At the r²SCAN level, a-Al2O3 (remark: a learned potential made the glass) shows a zero-frequency dielectric constant of 8.03.
According to r2SCAN with HSE06's shift, amorphous Ge22In14Te64 (remark: a learned potential made the glass; this method failed a lab check: Tauc gap, between like materials) has a theoretical Tauc band gap of 0.651 eV.
At the r2SCAN with HSE06's shift level, a-Sb25Ge21S38Se16 (remark: a learned potential made the glass; this method failed a lab check: Tauc gap, between like materials) shows a theoretical Tauc band gap of 1.17 eV.
According to r²SCAN, Co52B26Si13Fe9 metallic glass (remark: a learned potential made the glass) has a density (d) of 7.359 g/cm3, an average number of nearest neighbors per atom of 11.6, an average bond length of 2.367 Å and a formation energy of -0.0912 eV/atom.
At the r2SCAN+D3 level, a-As23Te40Se37 (remark: a learned potential made the glass) shows a formation energy of 0.0472 eV/atom.
At the r2SCAN+rVV10 level, amorphous 68.8ZrO2-14.6TiO2-12.5SiO2-4.2Al2O3 (mol%) (remark: a learned potential made the glass) shows a density (d) of 4.711 g/cm3, a modulus of elasticity of 131 GPa, an average cation coordination number of 5.94, an average bond length of 2.046 Å and a formation energy of -3.49 eV/atom.
At the r²SCAN level, Ta62Cu23Ir8Pt7 metallic glass (remark: a learned potential made the glass) shows a density (d) of 15.72 g/cm3, an average number of nearest neighbors per atom of 12.5, an average bond length of 2.866 Å and a formation energy of -0.0525 eV/atom.
According to r²SCAN, amorphous 48.1In2O3-47.3SnO2-4.6Ga2O3 (mol%) (remark: a learned potential made the glass) has a zero-frequency dielectric constant of 15.9.